Calculated properties

formula & theory & remark & d(I_ads–Mo_surf), shortest [Å] & maximum C-Si bond length within the adsorbate [Å] & maximum Si-I bond length within the adsorbate [Å] \\
\hline
SiI2(CH3)2 adsorbed on Mo(110) & rev-vdW-DF2 & some starts fell apart, so it may be short-lived & 2.86 & 1.88 & 2.66 \\